First-principles data

formula; case; method; remark; initial-state ΔBE(In 1s) vs. the In mean in the defect-free film [eV]; In 1s binding energy shift without final-state effects, relative to the same atom in the absence of the defect [eV]
a-In–Ga–Zn–O with cation ratio In:Ga:Zn = 4:1:1; "In atom (bonded to 6 O; 3.56 Å from the defect) at an O vacancy (charge +2; the missing O was bonded to 3 In and 2 Zn; nearest metals In at 2.3 Å, Zn at 2.5 Å, In at 2.5 Å, Zn at 2.5 Å and In at 2.6 Å)"; r²SCAN; "not checked against measurements; a learned potential made the glass; includes a lasting rearrangement of the glass; without the cell's charged background, about 0.2 eV higher per unit of positive charge; with the core hole its sign may differ"; -0.38; 0.06